amorphous InGaZnO4 of low density (5.53 g/cm³), Ga atom (bonded to 5 O; 2.65 Å from the defect) at interstitial H (charge -1; as a hydroxyl; nearest metals In at 2.5 Å, Ga at 2.6 Å, In at 2.8 Å, In at 2.8 Å and Zn at 2.9 Å) by r2SCAN (remark: not checked against measurements; a learned potential made the glass; it may ionize in a larger cell; metals trap two of the electrons, and in HSE06 such forms are almost never as stable as charge +1; without the cell's charged background, about 0.2 eV higher per unit of positive charge; with the core hole its sign may differ) => Ga 1s binding energy shift in the initial-state approximation, relative to the Ga mean in the pristine film 0.01 eV, change in the atom's initial-state Ga 1s binding energy on introducing the defect 0.17 eV
the reaction Ru(CH3NC(CH3)NCH2)(Me-amd)(CO)2* → Ru(Me-amd)(CO)2* + CH3NC(CH3)NCH2* on Ru(0001), Me-amd: N,N'-dimethylacetamidinate by harmonic transition-state theory on optB88-vdW//rev-vdW-DF2 (remark: the same calculation in rev-vdW-DF2 missed its lab check on barriers; the barrier may be far too high, as the path may not begin at the reactant's lowest pose; no saddle, as the path falls straight to the products) => log10 kf(200 °C) in s⁻¹ 9.6, log10 kf(300 °C) in s⁻¹ 10.1, log10 kf(400 °C) in s⁻¹ 10.5, lg(k_rev/s⁻¹) at 300 °C, site-normalised, unit coverages 4.2
a-SiO₂ with a low mass density, reaction Si-O + HF → Si-F + H-O of one molecule with one Si-O bond, for one 1.63 Å Si–O bond selected for low product energy, attacked Si coordinated by 4 O, leaving O by 2 Si, Si–O–Si angle 160° by r²SCAN+rVV10 (remark: barely checked against measurements; the glass is a bond-switching model; probably about 0.2 eV too low, to judge by coupled cluster on molecules) => energy of the activated complex relative to the free gas and the bare glass 0.54 eV, barrier height from the molecule's lowest-energy configuration adjacent to the bond 0.99 eV
amorphous In-Ga-Zn oxide (In:Ga:Zn = 2:1:1), In atom (bonded to 6 O; 3.20 Å from the defect) at interstitial H (charge -1; as a hydroxyl; nearest metals In at 2.5 Å, Zn at 2.6 Å, Ga at 2.6 Å, In at 2.6 Å and In at 3.0 Å) by LAK on r²SCAN geometries (remark: such values missed their lab check, which had only other elements; a learned potential made the glass; it may ionize in a larger cell; metals trap two of the electrons, and in HSE06 such forms are almost never as stable as charge +1; includes a lasting rearrangement of the glass) => ¹¹⁵In nuclear quadrupole coupling constant (C_Q) -142 MHz
H elimination from cyclo[CH₂CH₂CH₂CH₂CH₂]* to give cyclo[CH₂CH₂CH₂CH₂CH]* + H* on the Si-terminated (112) face of tetragonal MoSi₂ by harmonic transition-state theory on RPBE//rev-vdW-DF2 (remark: the reactant is unbound in this method, so this means little) => log10 kf(200 °C) in s⁻¹ -2.2, log10 kf(300 °C) in s⁻¹ 0.3, log10 kf(400 °C) in s⁻¹ 2.0
amorphous In-Zn oxide (In:Zn = 1:2), H atom (neighbours Zn at 1.79 Å (which has 4 O), Zn at 1.97 Å (4 O), In at 2.18 Å (5 O); nearest O at 2.37 and 2.52 Å) at interstitial H (charge 0; as H on metal; nearest metals Zn at 1.8 Å, Zn at 2.0 Å, In at 2.2 Å, Zn at 3.1 Å and Zn at 3.1 Å) by HSE06 on r²SCAN geometries (remark: a learned potential made the glass; the structure isn't a minimum in HSE06; this form is never the stable one in HSE06) => ¹H Fermi contact hyperfine coupling 745 MHz, principal value of A(¹H) with the smallest magnitude 743 MHz, ¹H hyperfine interaction along the principal axis of second-strongest coupling 744 MHz, largest-magnitude eigenvalue of the ¹H hyperfine matrix 748 MHz
gas-phase reaction Hf(NH2)(NMe2)3 → Hf(NMe2)3 + NH2 by a collision-limit estimate on CCSD(T)//PBE0-D3(BJ) (remark: not checked against measurements) => upper limit of log10 k∞ (k∞ in s⁻¹) at 200 °C -31.2, upper limit of log10 k∞ (k∞ in s⁻¹) at 300 °C -22.8, upper limit of log10 k∞ (k∞ in s⁻¹) at 400 °C -16.8
(0001̄)-oriented SiC (4H polytype) with one hydrogen atom bonded to each uppermost carbon atom, band of the bend of CH bonded to three Si (mixed with the antisymmetric Si-C stretch of CH bonded to three Si; 11 modes per cell), 1.0 nm² supercell by PBEsol (remark: not checked against measurements; rough, from few k-points) => in-plane infrared intensity Ix + Iy per cell 3600 km/mol
monoclinic HfO2 (P21/c), interstitial C, charge +2, C1 symmetry, local vibrational mode: the 2nd highest of 3, an asymmetric O-C-O stretch by r2SCAN (remark: its lab check passed, but had no case like this) => ¹²C→¹³C isotope shift of the harmonic frequency for the defect's C atom -30.6 cm-1, harmonic isotopic shift on replacing ¹⁶O with ¹⁸O at a site 1.33 Å from the defect's C -15.0 cm-1
splitting of chemisorbed CH₂CN into adsorbed CHCN and a hydrogen adatom on Al-terminated RuAl(100) by harmonic transition-state theory on RPBE//rev-vdW-DF2 => log10 kf(200 °C) in s⁻¹ 1.8, log10 kf(300 °C) in s⁻¹ 4.0, log10 kf(400 °C) in s⁻¹ 5.5, lg(k_rev/s⁻¹) at 300 °C, site-normalised, unit coverages 3.4
CH₃_Se defect in free-standing single-layer 2H-WSe₂ by r²SCAN+rVV10 (remark: the same atoms are lower as another defect; such values missed their lab check) => trap level Et − Ev (0/+1) 1.01 eV, trap depth Ec − Et (0/+1) 0.69 eV, charge-state transition energy E(+1/0) on the absolute vacuum scale -4.33 eV, trap level Et − Ev (−1/0) 1.61 eV, trap depth Ec − Et (−1/0) 0.09 eV, charge-state transition energy E(0/-1) on the absolute vacuum scale -3.74 eV
amorphous Si₃N₄ with 4.3×10¹⁴ cm⁻² NH₂ and 4.3×10¹⁴ cm⁻² NH, reaction N-H* + SiMe2(tBu)(NMe2) → N-SiMe2(tBu)* + HNMe2 (SiMe2(tBu)(NMe2) = (tert-butyl)(dimethylamino)dimethylsilane), 1.16 nm² surface unit cell by rev-vdW-DF2//r²SCAN+rVV10 (remark: r2SCAN+rVV10 missed its lab check on barriers; its edge-sharing tetrahedra may be unusually reactive; one patch of a glass that a learned potential made; the slab has a lower form) => Ea from the adsorbed state 1.53 eV, ΔETS (vs. separated reactants) 0.90 eV
surface reaction C₆H₆(ads) → cyclo[CCHCHCHCHCH](ads) + H(ads) on Mo(110) by optB88-vdW//rev-vdW-DF2 (remark: not checked against measurements) => ΔrE for separately adsorbed species 0.21 eV
SiBr₃CH₃(ads) → SiBr₃(ads) + CH₃(ads) on W(110) by harmonic transition-state theory on rev-vdW-DF2 (remark: this method missed its lab check on barriers; the path may rise further; only an estimate, as no saddle converged; further bonds break past the saddle) => log10 kf(200 °C) in s⁻¹ 11.3, log10 kf(300 °C) in s⁻¹ 11.5, log10 kf(400 °C) in s⁻¹ 11.6, lg(k_rev/s⁻¹) at 300 °C, site-normalised, unit coverages -3.5, base-10 logarithm of the reactive sticking coefficient at 300 °C 0.0
wurtzite GaN (P63mc), Sc on Ga's site next to interstitial H, net spin 1 μB at charge 0 and 0 μB at charge -1 by DD-r²SCAN (remark: one charge is never the lowest (negative U); the pair isn't bound at some charges) => trap level Et − Ev (−1/0) 1.81 eV, trap depth Ec − Et (−1/0) 1.88 eV
reaction Rh(CH2CHCHCH2)Cp(g) + 9/2 N2H4(g) → Rh(s) + 9 HCN(g) + 10 H2(g) by ωB97M(2) with measured sublimation enthalpies (remark: the same calculation in ωB97M-V missed its lab check) => reaction enthalpy at 298 K 5.83 eV
adsorbed NiCl₂ on Al/Ni-terminated NiAl(110) by optB88-vdW//rev-vdW-DF2 (remark: the same calculation in rev-vdW-DF2 missed its lab check) => binding energy to the surface (negative if bound) -3.09 eV, formation energy (reference species: Ni(s), HCl(g), H₂(g)) -1.82 eV
otherwise H-covered Si(001)-2×1, band of the symmetric Si-H stretch of SiH3 bonded to Ge (mixed with the antisymmetric Si-H stretch of SiH3 bonded to Si; 2 modes per cell) at the reacting site after the step Si2H6(g) → SiH3* + SiH3* (at neighbouring atoms of two dimers in one row (bare Si and bare Ge)), 2.4 nm² cell by PBEsol (remark: the product may have lower forms) => avg. bond length (stretching bonds) 1.499 angstrom
gas-phase dissociative ionization e⁻ + SiMeCl → SiCl⁺ + CH3 + 2 e⁻ by B2GP-PLYP-D3(BJ)//ωB97X-D3(BJ) (remark: not checked against measurements) => Eth (thermochemical, 0 K) 10.32 eV
corundum (Al₂O₃), Zn(Al) center, charge +1, spin 1, about C3 symmetry, nucleus: Al with 6 O at 1.84 to 1.96 Å, 1.9 Å from the atom with the most spin, mean of 3 alike by r²SCAN on HSE06 geometries => net spin within the atom's Voronoi cell -0.004 electrons
non-crystalline In-Ga oxide of metal composition In:Ga = 1:1, Ga atom (with a share of the trapped electrons; neighbours O at 1.86, 1.87 and 1.94 Å; nearest metal In at 2.53 Å; 2.6 Å from the defect) at interstitial H (charge -1; as a hydroxyl; nearest metals Ga at 2.6 Å, In at 2.6 Å, In at 2.6 Å, In at 2.7 Å and In at 3.2 Å) by HSE06 on r²SCAN geometries (remark: such values missed their lab check; a learned potential made the glass; it may ionize in a larger cell; metals trap two of the electrons, and in HSE06 such forms are almost never as stable as charge +1) => nuclear quadrupole coupling constant C_Q of ⁷¹Ga 21.7 MHz, quadrupolar asymmetry 0.64
O-site vacancy in 3:1 In:Ga amorphous oxide (cation atomic ratio), Fermi level at the conduction band edge, relative to ½O₂ by DD-PBE0 (remark: a learned potential made the glass; not checked against measurements) => standard deviation over samples of the lowest formation energy plus long-range migration barrier, charge +2 0.24 eV
one Al atom on suspended single-layer 1H-MoSe₂ with two adjacent Se2 double vacancies, each an empty column by HSE06+rVV10 on r²SCAN+rVV10 geometries (remark: the same calculation in r2SCAN+rVV10 missed its lab check) => E_bind at the most favourable binding site, free-atom reference, positive when bound 4.25 eV, saddle-point energy for passing through, measured from the free-atom limit -3.92 eV, ΔE_min (ref. adatom on pristine sheet) -2.76 eV, ΔETS for passing through the sheet (ref. adatom on pristine sheet) -2.43 eV